compound; symmetry; method; ΔH_f [eV per atom]
Fe₃Al₂Ge; No. 194; r2SCAN; -0.14